Simulation summary

PBEsol on HSE06 geometries gives the hydrogen–aluminum complex (H(i)–Al(Si)) in α-quartz silicon(IV) oxide (space group No. 154) (charge -1, spin 1/2, about C1 symmetry, nucleus: Al with 4 O at 1.72 to 1.73 Å, part of the defect, 2.44 Å from the atom with the most spin) (remark: this charge is never the stable one; the isotropic part lacks core polarization) a ²⁷Al Fermi contact coupling A_iso of -6.09 MHz and a ²⁷Al anisotropic hyperfine constant b (A∥ = a + 2b) of 0.90 MHz.
rev-vdW-DF2 predicts that the band of the bend of OH bonded to three Zn (the lower in wavenumber of 2 such; one mode per cell) on hydroxylated (0001) surface of wurtzite ZnO with 5.6 bridging OH groups per nm² (simulation cell of 1.1 nm²) (remark: not checked against measurements; the slab has an unscreened polarization field) has an I_IR per cell (E ⊥ surface) of 0.0 km/mol.